r²SCAN, of the electrons alone, at long wavelengths gives K₂Lu₂SnO₆ (potassium lutetium tin oxide) (Cmcm, no. 63) a refractive index of 1.795 and a birefringence of 0.228.
r2SCAN meta-GGA gives Rb₃BN₂ (R-3c, no. 167) a volume of 22 Å³/atom.